First-principles data

LuScPBi (P2/m), 1 + 1 superlattice by PBEsol -> density of states within about 0.4 eV of the Fermi level 0.427 states/eV per atom
ZrPtSi2 (zirconium platinum silicide) (Pmn21, no. 31) by LAK -> density of states within about 0.4 eV of the Fermi level 0.308 states/eV per atom
SrCaCo2O4 (P4/mmm), 2 + 2 superlattice by WC -> density of states within about 0.4 eV of the Fermi level 0.644 states/eV per atom, spin polarisation near the Fermi level -74.22 %, largest spin moment on one atom 1.821 μB
MoN (molybdenum nitride) (P63/mmc, no. 194) by PBEsol -> density of states within about 0.4 eV of the Fermi level 0.420 states/eV per atom